{"compound": "tetragonal DyFe₂Ge₂", "space_group": "I4/mmm, tetragonal", "method": "r²SCAN", "remark": "4f moments left out", "logarithmic volume derivative of the magnetic moment": 0.55, "bulk modulus B [GPa]": 117}
{"compound": "monoclinic Co₂ZnZr₈", "space_group": "C2/m, monoclinic", "method": "r²SCAN", "plasma frequency ω_p [eV]": 2.43, "rms band velocity at the Fermi level [×10⁵ m/s]": 2.97, "ρ·λ [×10⁻¹⁶ Ω m²]": 25.8, "minimum plasma frequency [eV]": 1.99, "maximum plasma energy ħω_p [eV]": 3.06, "best-axis ρλ [×10⁻¹⁶ Ω m²]": 17.4}
{"compound": "monoclinic As₂Ge₃P", "space_group": "C2/m, monoclinic", "method": "r2SCAN+rVV10", "second-order elastic constant C11 [GPa]": 41.7, "second-order elastic constant C12 [GPa]": 31.3, "second-order elastic constant C13 [GPa]": 17.8, "second-order elastic constant C22 [GPa]": 144, "second-order elastic constant C23 [GPa]": 13.7, "second-order elastic constant C33 [GPa]": 99.4}
{"compound": "rhombohedral BaHTe", "space_group": "R3m, rhombohedral", "method": "r2SCAN+rVV10", "basal-plane hole effective mass [m₀]": 2.1, "c-axis hole effective mass [m₀]": 0.31}
{"compound": "Mg2MnAl3", "space_group": "Cmcm", "method": "r²SCAN", "average atomic basin volume of magnesium from Bader analysis [Å3]": 6.6, "average atomic basin volume of manganese from Bader analysis [Å3]": 23.1, "average atomic basin volume of aluminum from Bader analysis [Å3]": 22.3}
{"compound": "monoclinic HO₄RbSiSr", "space_group": "P2₁, monoclinic", "method": "r²SCAN", "average atomic basin volume of rubidium from Bader analysis [Å3]": 23.2, "average atomic basin volume of strontium from Bader analysis [Å3]": 18.2, "average atomic basin volume of hydrogen from Bader analysis [Å3]": 1.4, "average atomic basin volume of silicon from Bader analysis [Å3]": 3.0, "average atomic basin volume of oxygen from Bader analysis [Å3]": 17.4}
{"compound": "orthorhombic CoF₂I₂", "space_group": "Cmmm, orthorhombic", "method": "r2SCAN+U+rVV10", "theoretical VBM–CBM gap [eV]": 0.00}
{"compound": "Ti3Rh4In", "space_group": "Pmma", "method": "r²SCAN", "formation enthalpy [eV/atom]": -0.76}
{"compound": "triclinic C₂₇H₂₆O₅S", "space_group": "P1, triclinic", "method": "r2SCAN+rVV10", "VB1–VB2 splitting [eV]": 0.33}
{"compound": "monoclinic AuFSn", "space_group": "C2, monoclinic", "method": "r²SCAN", "formation enthalpy [eV/atom]": -1.18}
{"compound": "CsYW2O8", "space_group": "P-3m1", "method": "r²SCAN", "electron DOS effective mass [m₀]": 2.5, "electron effective density of states (Nc) at room temperature [cm^-3]": 9.7e+19, "ΔE to next CB [eV]": 0.00, "hole effective mass m_h* [m₀]": 4.4, "valence-band density-of-states effective mass [m₀]": 11, "effective density of states for holes at room temperature [cm^-3]": 9.3e+20}
{"compound": "K2Sc2HfS6", "space_group": "C2/m", "method": "r2SCAN+SOC", "valence-band spin splitting Δ_v [meV]": 0.00, "valence-band linear Rashba/Dresselhaus spin-splitting coefficient [eV Å]": 0.00, "magnitude of the conduction-band spin splitting [meV]": 0.00, "linear spin-splitting coefficient of the conduction band [eV Å]": 0.00}
{"compound": "rhombohedral AcBr₂F", "space_group": "R3m, rhombohedral", "method": "r2SCAN+rVV10", "average electron effective mass [m₀]": 0.78}
{"compound": "monoclinic Al₆MgO₁₀", "space_group": "Cm, monoclinic", "method": "r²SCAN", "Al–O nearest-neighbor distance [Å]": 1.73, "Mg–O nearest-neighbor distance [Å]": 1.88}
{"compound": "ZrTi2NiPd3As4", "space_group": "Pm", "method": "r²SCAN", "mean Bader charge on zirconium atoms [e]": 1.64, "mean Bader charge on titanium atoms [e]": 1.47, "mean Bader charge on nickel atoms [e]": -0.04, "mean Bader charge on palladium atoms [e]": -0.49, "mean Bader charge on arsenic atoms [e]": -0.76}
{"compound": "orthorhombic Co₅Ni", "space_group": "Amm2, orthorhombic", "method": "r²SCAN", "local magnetic moment on Ni [Bohr magnetons]": 0.78}